{"formula": "rhombohedral Ca4La intermetallic", "sg": "R-3m", "xc": "r2SCAN+SOC", "density of electronic states g(E) within roughly 0.2 eV on either side of the Fermi level [states/eV per atom]": 1.451}